DFT results

We ran MACE-MPA-0 (machine-learned potential) on SrSi4O9 [C2] and found that its lowest optical phonon frequency at Γ (imaginary shown as negative) is 70.28 1/cm.

We ran DFT-HSE06 on HgPd₂MgSr [I4̄m2] and found that its lowest optical phonon frequency at Γ (imaginary shown as negative) is 68.69 1/cm.

When TaYO₄ [P4̄m2] is calculated with SevenNet-0 (machine-learned potential), the lowest optical phonon frequency at Γ (imaginary shown as negative) is -133.0 1/cm.

When Ag4CaBi2 [C2/m] is calculated with PET-MAD-S 1.6 (machine-learned potential), the lowest optical phonon frequency at Γ (imaginary shown as negative) is 32.95 1/cm.

We ran DFT-PBEsol on ordered Cs₂CuP₀.₅Sb₀.₅ [Amm2] and found that its lowest optical phonon frequency at Γ (imaginary shown as negative) is 37.08 1/cm.

We ran DFT-PBEsol on FeTl₂FCl₃ [Immm] (remark: not the ground state) and found that its lowest optical phonon frequency at Γ (imaginary shown as negative) is 27.07 1/cm.

When Al₂AuSrGe [I4mm] is calculated with PET-OMAD-S (machine-learned potential), the lowest optical phonon frequency at Γ (imaginary shown as negative) is 79.14 1/cm.

We ran DFT-HSE06 on TiScPbBaO₆ [F4̄3m] and found that its lowest optical phonon frequency at Γ (imaginary shown as negative) is -574.4 1/cm.

We ran DFT-r2SCAN on alpha-Mn₂O₃ [Ia3̄] and found that its lowest optical phonon frequency at Γ (imaginary shown as negative) is -42.32 1/cm.

We ran DFT-HSE06 on InTi₄SiC₂ [P6̄m2] and found that its lowest optical phonon frequency at Γ (imaginary shown as negative) is 85.17 1/cm.

We ran BEEF-vdW on ordered Pb₃Si₀.₅Ge₀.₅O [P4/mmm] and found that its lowest optical phonon frequency at Γ (imaginary shown as negative) is -74.85 1/cm.

We ran DFT-PBEsol on Na2LiAg3C6 [R32] and found that its lowest optical phonon frequency at Γ (imaginary shown as negative) is 33.57 1/cm, its n(193 nm) is 1.499 and its optical constant k at λ = 193 nm is 0.712.

When ZrK₂Br₅Cl [I4mm] is calculated with PET-OMAD-S (machine-learned potential), the lowest optical phonon frequency at Γ (imaginary shown as negative) is -34.41 1/cm.

We ran PET-OMat-S (machine-learned potential) on HgZn₂Te₃ [P1] and found that its lowest optical phonon frequency at Γ (imaginary shown as negative) is 20.40 1/cm.

When 4H-ZnS [P6₃mc] (relaxed from P63mc) is calculated with DFT-r2SCAN, the lowest optical phonon frequency at Γ (imaginary shown as negative) is 57.14 1/cm, the mean clamped-ion dielectric constant is 5.409, the direction-averaged n(0) is 2.326 and the signed birefringence (nε − nω) is 0.011. Measurements on ZnS (cubic, F-43m) find a refractive index of 2.4 (at 632 nm, 298 K). Measurements on ZnS (phase not stated) find an electronic permittivity of 5.1 (square of refractive index). Measurements on ZnS (wurtzite, P63mc) find a size of the birefringence of 0.02.

When WHfN [P4/nmm] is calculated with DFT-HSE06, the lowest optical phonon frequency at Γ (imaginary shown as negative) is 111.8 1/cm.

When C₄H₁₂Br₄CuN₂ [C2/c] (pressure: 3 GPa) is calculated with HSE06+D3, the lowest optical phonon frequency at Γ (imaginary shown as negative) is 36.81 1/cm.

When Ir₁₃Fe₃ [Amm2] is calculated with PET-OMat-S (machine-learned potential), the lowest optical phonon frequency at Γ (imaginary shown as negative) is 84.43 1/cm.

We ran BLYP on Pt₃CaSi₂ [P6/mmm] and found that its lowest optical phonon frequency at Γ (imaginary shown as negative) is -71.82 1/cm.

When C₆H₄Br₂O₂Se [Pc] (pressure: 2 GPa) is calculated with rVV10, the lowest optical phonon frequency at Γ (imaginary shown as negative) is 32.07 1/cm.

We ran DFT-PBEsol on AlPS2Se2 [P1] and found that its lowest optical phonon frequency at Γ (imaginary shown as negative) is 69.70 1/cm, its mean clamped-ion dielectric constant is 6.333 and its direction-averaged n(0) is 2.517.

We ran rVV10 on C14H16Ag2N6O8 [P-1] (at 4 GPa) and found that its lowest optical phonon frequency at Γ (imaginary shown as negative) is 49.08 1/cm.

We ran DFT-HSE06 on Y2Fe2In [Cmmm] and found that its lowest optical phonon frequency at Γ (imaginary shown as negative) is 101.8 1/cm.

We ran SevenNet-0 (machine-learned potential) on CuNi₂Zr₃ [P4/mmm] and found that its lowest optical phonon frequency at Γ (imaginary shown as negative) is 64.07 1/cm.

We ran DFT-PBEsol on Sc₂Te₂Se [Immm] and found that its lowest optical phonon frequency at Γ (imaginary shown as negative) is 65.36 1/cm.

We ran MACE-MPA-0 (machine-learned potential) on Sr₂SiCN₄ [C2/m] and found that its lowest optical phonon frequency at Γ (imaginary shown as negative) is 86.38 1/cm.

We ran vdW-DF2 on ordered Ta₀.₅Nb₀.₅As [Imm2] ((001) biaxial strain, ε = +1.2%) and found that its lowest optical phonon frequency at Γ (imaginary shown as negative) is 113.3 1/cm.

We ran PET-OMat-S (machine-learned potential) on Pt3Rh2CuAl6 [Cmmm] and found that its lowest optical phonon frequency at Γ (imaginary shown as negative) is 70.22 1/cm.

We ran EAM (force field) on Cu₃Ti [Fm3̄m] and found that its lowest optical phonon frequency at Γ (imaginary shown as negative) is 172.6 1/cm.

We ran DFT-PBEsol on YRbS₂ [R3̄m] ([112̄0], [0001] shear strain component = +2.4%) and found that its lowest optical phonon frequency at Γ (imaginary shown as negative) is 72.01 1/cm.

When ordered Mg₂SnS₁.₅Se₁.₅ [Cm] is calculated with MACE-MPA-0 (machine-learned potential), the lowest optical phonon frequency at Γ (imaginary shown as negative) is 31.46 1/cm.

When CrV₄Ti [F4̄3m] is calculated with DFT-HSE06, the lowest optical phonon frequency at Γ (imaginary shown as negative) is -70.68 1/cm.